Task: estimate the rev-vdW-DF2 result for CH$_{2}$CCH_ads on rhodium (100).
Answer: shortest C–Rh bond length between adsorbate and surface 2.04 Å, length of the longest C-H bond within the adsorbed species 1.10 Å and adsorbate C–C bond length 1.42 Å